Simulation summary

## TlF(100)/GeSb₂Te₄(0001)
r2SCAN+rVV10 with HSE06 band edges results
valence band offset E_v(TlF) − E_v(GeSb₂Te₄): -1.52 eV
conduction band offset E_c(TlF) − E_c(GeSb₂Te₄): 1.74 eV

## anti-Ruddlesden–Popper Ca4As2O in I4/mmm
HSE06 with spin-orbit coupling where it matters, averaged at 300 K, over all directions results
HSE06 mean hole effective mass m_h*: 0.64 m0

## P63mc MoN(11-20) on P63/mmc Ti(0001)
r2SCAN+rVV10 results
interfacial work of separation: 5.57 J/m^2
minimum atom–atom distance between film and substrate: 2.11 Å
work function difference (MoN minus Ti): -0.606 eV

## TeO₂(100)/BaTe(100) interface
r2SCAN+rVV10 results
interfacial work of separation: 0.600 J/m^2
minimum atom–atom distance between film and substrate: 2.63 Å
interfacial dipole energy: -0.0641 eV

## P42/mnm NiF2(101) on Pnma GeSe(100)
r2SCAN+rVV10 with HSE06 band edges results
valence band offset E_v(NiF₂) − E_v(GeSe): -3.50 eV
conduction band offset E_c(NiF₂) − E_c(GeSe): 1.15 eV

## Im-3m Ta(110) on I41/a BaAu2O4(112)
r2SCAN+rVV10 with HSE06 band edges results
remark: this method failed a lab check: a barrier's change between two metals on one substrate
electron barrier height: 1.51 eV
hole barrier height: 1.50 eV

## Ca(111) contact on CaSnF₆(011̄2)
r2SCAN+rVV10 with HSE06 band edges results
remark: this method failed a lab check: a barrier's change between two metals on one substrate
electron barrier height: 0.482 eV
hole barrier height: 7.49 eV

## Mo₃Si(110)/AlAs(110) interface
r2SCAN+rVV10 results
minimum atom–atom distance between film and substrate: 2.54 Å
interfacial dipole energy: -0.697 eV

## Ibam SiS2(110) on R-3m CuGaO2(11-20)
r2SCAN+rVV10 with HSE06 band edges results
valence band offset E_v(SiS₂) − E_v(CuGaO₂): -1.99 eV
conduction band offset E_c(SiS₂) − E_c(CuGaO₂): -0.558 eV

## interface of AlGaN (93.75% Al) with AlGaN (43.75% Al) on GaN(0001)
HSE06+SOC results
conduction band offset E_c(Al₀.₄₃₇₅Ga₀.₅₆₂₅N) − E_c(Al₀.₉₃₇₅Ga₀.₀₆₂₅N): -0.732 eV
calculated band gap of Al₀.₉₃₇₅Ga₀.₀₆₂₅N: 4.93 eV
calculated band gap of Al₀.₄₃₇₅Ga₀.₅₆₂₅N: 4.00 eV

## NdNbO₄(110)/BaTe(100)
r2SCAN+rVV10 with HSE06 band edges results
remark: 4f levels left out
valence band offset E_v(NdNbO₄) − E_v(BaTe): -2.50 eV
conduction band offset E_c(NdNbO₄) − E_c(BaTe): 0.637 eV

## InBi(001)/MgCN₂(011̄2) interface
r2SCAN+rVV10 results
remark: this method failed a lab check: work of separation
interfacial work of separation: 0.285 J/m^2

## Sc2Se3 in Fddd
r²SCAN results
W_adh with Ag(001) (DFT, r²SCAN): 0.53 J/m^2
interface energy γ_int with the (001) face of silver from r²SCAN: 0.95 J/m^2
wetting ratio W_ad/2γ with Ag(001) (r²SCAN): 0.26

## interface of CdSe with Zn₀.₄₃₇₅Cd₀.₁₈₇₅Mg₀.₃₇₅Se on InP(001)
HSE06+SOC results
conduction band offset E_c(Zn₀.₄₃₇₅Cd₀.₁₈₇₅Mg₀.₃₇₅Se) − E_c(CdSe): 0.750 eV
valence band offset E_v(CdSe) − E_v(Zn₀.₄₃₇₅Cd₀.₁₈₇₅Mg₀.₃₇₅Se): 0.373 eV
calculated band gap of CdSe: 1.30 eV
calculated band gap of Zn₀.₄₃₇₅Cd₀.₁₈₇₅Mg₀.₃₇₅Se: 2.43 eV

## Sr₃In₂Ge in Cmcm, #63
r²SCAN results
density ρ: 4.64 g/cm^3
signed distance to the hull of all other phases (positive above): 18 meV/atom
E_coh: 2.96 eV/atom
N(E_F): 0.41 per eV per atom

## NbB(111)/TaB(111) interface
r2SCAN+rVV10 results
interfacial work of separation: 7.10 J/m^2
minimum atom–atom distance between film and substrate: 1.89 Å
work function difference (NbB minus TaB): -0.186 eV

## monolayer MoSi₂N₄ stacked on monolayer Cu₂WS₄
HSE06 with r2SCAN's spin-orbit shift results
calculated band gap of Cu₂WS₄: 2.48 eV
calculated band gap of MoSi₂N₄: 2.40 eV

## Nb₃Te(110)/Cu(110) interface, coincidence cell 4
r2SCAN+rVV10 results
interfacial work of separation: 4.27 J/m^2
minimum atom–atom distance between film and substrate: 2.59 Å
work function difference (Nb₃Te minus Cu): -0.862 eV

## CoSi₂(111)/Na₃OCl(100) interface
r2SCAN+rVV10 results
minimum atom–atom distance between film and substrate: 1.70 Å
interfacial dipole energy: 2.73 eV

## Cr₂O₃(101̄1)/KNdTe₂(101̄4)
r2SCAN+rVV10 with HSE06 band edges results
remark: 4f levels left out
valence band offset E_v(Cr₂O₃) − E_v(KNdTe₂): -2.18 eV
conduction band offset E_c(Cr₂O₃) − E_c(KNdTe₂): 0.774 eV

## monolayer HfS2 on NiSi2(111)
r2SCAN+rVV10 results
work per unit area to rigidly separate the interface: 0.375 J/m^2
interlayer distance: 2.86 Å
work function Φ of the contact: 4.64 eV
vacuum level shift on adding the 2D layer: 0.548 eV

## In(101)/Ba₃P₂O₈(0001) interface
r2SCAN+rVV10 results
minimum atom–atom distance between film and substrate: 2.93 Å
interfacial dipole energy: 1.52 eV

## SrTe(100)/hexagonal MoTe₂(0001)
r2SCAN+rVV10 with HSE06 band edges results
valence band offset E_v(SrTe) − E_v(MoTe₂): 0.366 eV
conduction band offset E_c(SrTe) − E_c(MoTe₂): 1.36 eV

## Pm-3m HoHg(110) on P-3m1 CaMg2Bi2(0001)
r2SCAN+rVV10 with HSE06 band edges results
remark: this method failed a lab check: a barrier's change between two metals on one substrate; 4f levels left out
electron barrier height: 0.510 eV